Simulation summary

When LaRuSbO6 (P312) is calculated with PBEsol, the C44 is 58.21 GPa, the maximum local spin moment is 1.441 μB, the Poisson's ratio (Hill) is 0.340, the vL (polycrystal) is 5.898 km s⁻¹, the shear sound speed (polycrystalline) is 2.901 km s⁻¹ and the elastic Debye temperature θD is 405.1 K.

When ordered Ca0.5Sr0.5ZnSn (P-3m1, No. 164) is calculated with PET-OMat-S (machine-learned potential), the C44 is 28.82 GPa, the Poisson's ratio (Hill) is 0.199, the vL (polycrystal) is 3.901 km s⁻¹, the shear sound speed (polycrystalline) is 2.392 km s⁻¹ and the elastic Debye temperature θD is 263.0 K.

When GaCu3 (Fm-3m, No. 225) (with the lattice vectors of Co3Ga) is calculated with PBEsol, the C44 is 143.2 GPa and the Poisson's ratio (Hill) is 0.409.

We ran HISS on HfPdAgAl (F-43m) and found that its C44 is 62.74 GPa and its Poisson's ratio (Hill) is 0.393.

We ran SOGGA on Ca2MgAsN (P4/mmm) and found that its C44 is 64.59 GPa, its Poisson's ratio (Hill) is 0.175, its vL (polycrystal) is 6.706 km s⁻¹, its shear sound speed (polycrystalline) is 4.209 km s⁻¹ and its elastic Debye temperature θD is 519.1 K.

When NiCuGaAl (F-43m) is calculated with HSE06, the C44 is 99.81 GPa and the Poisson's ratio (Hill) is 0.342.

We ran r2SCAN on Ti4CuNi2Pt (P4mm, No. 99) and found that its C44 is 62.68 GPa.

When YAgF4 (P4/mmm, No. 123) is calculated with PET-MAD-S 1.6+D3(BJ) (machine-learned potential), the C44 is 27.60 GPa, the Poisson's ratio (Hill) is 0.312, the vL (polycrystal) is 5.112 km s⁻¹, the shear sound speed (polycrystalline) is 2.671 km s⁻¹ and the elastic Debye temperature θD is 369.3 K.

We ran PET-MAD-S 1.6 (machine-learned potential) on ordered Cs2Rb0.5K0.5As (P-6m2, No. 187) and found that its C44 is 5.93 GPa, its Poisson's ratio (Hill) is 0.293, its vL (polycrystal) is 2.309 km s⁻¹, its shear sound speed (polycrystalline) is 1.250 km s⁻¹ and its elastic Debye temperature θD is 116.5 K.

We ran PBEsol on NbVN (P4/nmm) and found that its C44 is 124.9 GPa, its Poisson's ratio (Hill) is 0.266, its vL (polycrystal) is 8.041 km s⁻¹, its shear sound speed (polycrystalline) is 4.543 km s⁻¹ and its elastic Debye temperature θD is 668.2 K.

We ran PET-OMat-S (machine-learned potential) on Sn2Hg3Se5 (I4/mmm, No. 139) and found that its C44 is 15.14 GPa, its Poisson's ratio (Hill) is 0.341, its vL (polycrystal) is 3.066 km s⁻¹, its shear sound speed (polycrystalline) is 1.505 km s⁻¹ and its elastic Debye temperature θD is 170.4 K.

We ran SevenNet-l3i5 (machine-learned potential) on VIr7 (P-6m2) and found that its C44 is 96.56 GPa, its Poisson's ratio (Hill) is 0.338, its vL (polycrystal) is 4.797 km s⁻¹, its shear sound speed (polycrystalline) is 2.375 km s⁻¹ and its elastic Debye temperature θD is 326.6 K.

When AlFe7N2 (P4/mmm, No. 123) is calculated with PET-OMat-S (machine-learned potential), the C44 is 46.97 GPa, the Poisson's ratio (Hill) is 0.310, the vL (polycrystal) is 5.603 km s⁻¹, the shear sound speed (polycrystalline) is 2.938 km s⁻¹ and the elastic Debye temperature θD is 444.4 K.

We ran PET-OMAD-S (machine-learned potential) on ordered Cd0.8Zn0.2Se0.2Te0.8 (I-4m2, No. 119) and found that its C44 is 21.35 GPa, its Poisson's ratio (Hill) is 0.339, its vL (polycrystal) is 3.331 km s⁻¹, its shear sound speed (polycrystalline) is 1.646 km s⁻¹ and its elastic Debye temperature θD is 173.8 K.

When Cu2SrO4 (I41/a, No. 88) is calculated with SevenNet-0 (machine-learned potential), the C44 is 38.00 GPa, the Poisson's ratio (Hill) is 0.355, the vL (polycrystal) is 5.355 km s⁻¹, the shear sound speed (polycrystalline) is 2.541 km s⁻¹ and the elastic Debye temperature θD is 367.4 K.

We ran SevenNet-0 (machine-learned potential) on Ba6AlBiSb (P-6) (remark: doubtful: it relaxed to a cell whose proportions differ from the given one's by over 8%) and found that its C44 is 9.48 GPa, its Poisson's ratio (Hill) is 0.339, its vL (polycrystal) is 2.530 km s⁻¹, its shear sound speed (polycrystalline) is 1.248 km s⁻¹ and its elastic Debye temperature θD is 118.3 K.

When ordered HfTe0.5Se0.5 (P-6m2, No. 187) is calculated with SevenNet-l3i5 (machine-learned potential), the C44 is 79.14 GPa, the Poisson's ratio (Hill) is 0.280, the vL (polycrystal) is 4.220 km s⁻¹, the shear sound speed (polycrystalline) is 2.331 km s⁻¹ and the elastic Debye temperature θD is 279.0 K.

When ZnCe3N (P4/mmm, No. 123) is calculated with SevenNet-0 (machine-learned potential) (remark: doubtful: it relaxed to a cell whose proportions differ from the given one's by over 8%), the C44 is 32.92 GPa, the Poisson's ratio (Hill) is 0.288, the vL (polycrystal) is 3.745 km s⁻¹, the shear sound speed (polycrystalline) is 2.043 km s⁻¹ and the elastic Debye temperature θD is 246.6 K.

When Sc4RuPd2Zn (R-3m) is calculated with MACE-MPA-0 (machine-learned potential), the C44 is 38.68 GPa, the Poisson's ratio (Hill) is 0.319, the vL (polycrystal) is 4.773 km s⁻¹, the shear sound speed (polycrystalline) is 2.460 km s⁻¹ and the elastic Debye temperature θD is 314.0 K.

We ran SevenNet-0 (machine-learned potential) on CrCdTlCl6 (P312, No. 149) and found that its C44 is 6.38 GPa, its Poisson's ratio (Hill) is 0.349, its vL (polycrystal) is 2.790 km s⁻¹, its shear sound speed (polycrystalline) is 1.345 km s⁻¹ and its elastic Debye temperature θD is 145.7 K.

We ran PBEsol on K2BiRuO6 (Fm-3m) and found that its C44 is 28.55 GPa, its maximum local spin moment is 0.607 μB, its shear sound speed (polycrystalline) is 2.965 km s⁻¹ and its elastic Debye temperature θD is 403.7 K.

We ran PET-OMat-S (machine-learned potential) on La2PdNiSb2 (P-6m2) and found that its C44 is 34.76 GPa, its Poisson's ratio (Hill) is 0.333, its vL (polycrystal) is 3.895 km s⁻¹, its shear sound speed (polycrystalline) is 1.947 km s⁻¹ and its elastic Debye temperature θD is 223.1 K.

We ran SevenNet-l3i5 (machine-learned potential) on Rh2Cu7 (P-31m) and found that its C44 is 39.96 GPa, its Poisson's ratio (Hill) is 0.362, its vL (polycrystal) is 4.780 km s⁻¹, its shear sound speed (polycrystalline) is 2.220 km s⁻¹ and its elastic Debye temperature θD is 319.9 K.

When La2CI2 (P-3m1, No. 164) is calculated with SevenNet-l3i5+D3(BJ) (machine-learned potential), the C44 is 6.66 GPa and the Poisson's ratio (Hill) is 0.301.